DFT results

At the r²SCAN+rVV10 level, Bi2InSe6Tl3 (C2/m, no. 12) shows an avg. Bader vol. (Tl) of 30.3 Å^3, an avg. Bader vol. (Bi) of 23.9 Å^3, an avg. Bader vol. (In) of 17.3 Å^3 and an avg. Bader vol. (Se) of 31.1 Å^3.
At the r2SCAN meta-GGA level, Er2FeSi2 (C2/m, no. 12) shows an avg. Bader vol. (Er) of 16.4 Å^3, an avg. Bader vol. (Fe) of 15.8 Å^3 and an avg. Bader vol. (Si) of 22.4 Å^3.
At the r2SCAN meta-GGA level, Ca3Al2Si3O12 (Ia-3d) shows an avg. Bader vol. (Ca) of 10.8 Å^3, an avg. Bader vol. (Al) of 3.2 Å^3, an avg. Bader vol. (Si) of 2.8 Å^3 and an avg. Bader vol. (O) of 13.4 Å^3.
According to r2SCAN meta-GGA, ScZr5Al6 (Immm) has an avg. Bader vol. (Sc) of 12.2 Å^3, an avg. Bader vol. (Zr) of 17.8 Å^3 and an avg. Bader vol. (Al) of 21.5 Å^3.
At the r²SCAN+rVV10 level, CsCuPaTe4 (P21/m, no. 11) shows an avg. Bader vol. (Cs) of 37.4 Å^3, an avg. Bader vol. (Cu) of 15.2 Å^3, an avg. Bader vol. (Pa) of 21.9 Å^3 and an avg. Bader vol. (Te) of 39.0 Å^3.
According to r2SCAN meta-GGA, CeHfLi2Se4 (P2/m, no. 10) has an avg. Bader vol. (Li) of 4.0 Å^3, an avg. Bader vol. (Ce) of 20.6 Å^3, an avg. Bader vol. (Hf) of 14.6 Å^3 and an avg. Bader vol. (Se) of 34.2 Å^3.
At the r2SCAN meta-GGA level, CeNaPu2S4 (P2/m, no. 10) shows an avg. Bader vol. (Na) of 9.0 Å^3, an avg. Bader vol. (Ce) of 21.1 Å^3, an avg. Bader vol. (Pu) of 21.4 Å^3 and an avg. Bader vol. (S) of 28.8 Å^3.
At the r2SCAN meta-GGA level, In4MgPd5 (P4/mmm, no. 123) shows an avg. Bader vol. (Mg) of 5.7 Å^3, an avg. Bader vol. (Pd) of 20.0 Å^3 and an avg. Bader vol. (In) of 16.4 Å^3.
At the r²SCAN+rVV10 level, chromium sulfur bromide (CrSBr) (Pmmn, no. 59) shows an avg. Bader vol. (Cr) of 9.8 Å^3, an avg. Bader vol. (S) of 23.0 Å^3 and an avg. Bader vol. (Br) of 33.9 Å^3.
At the r2SCAN meta-GGA level, V3MnRh4 (Pmc21) shows an avg. Bader vol. (V) of 9.7 Å^3, an avg. Bader vol. (Mn) of 10.5 Å^3 and an avg. Bader vol. (Rh) of 17.4 Å^3.
According to r2SCAN meta-GGA, GaIn2Ir (I41/amd, no. 141) has an avg. Bader vol. (Ir) of 30.8 Å^3, an avg. Bader vol. (In) of 32.9 Å^3 and an avg. Bader vol. (Ga) of 23.5 Å^3.
According to r2SCAN meta-GGA, CuPd4Sb2 (P4/mmm, no. 123) has an avg. Bader vol. (Pd) of 18.2 Å^3, an avg. Bader vol. (Cu) of 11.5 Å^3 and an avg. Bader vol. (Sb) of 18.6 Å^3.